At the HSE level, a pair made of Zr substituting for Al and Mg substituting for Al in alpha-Al2O3 (charge +1, spin 1/2, about C1 symmetry, nucleus: O with 4 Al at 1.89 to 2.07 Å, 2.37 Å from the atom with the most spin) shows a principal component of A(¹⁷O) with the smallest absolute value of 11.4 MHz, a ¹⁷O principal hyperfine coupling constant (middle by magnitude) of 11.6 MHz, an oxygen-17 hyperfine interaction tensor eigenvalue farthest from zero of -138 MHz and a core-polarization contribution to the ¹⁷O isotropic hyperfine coupling constant of 41.8 MHz.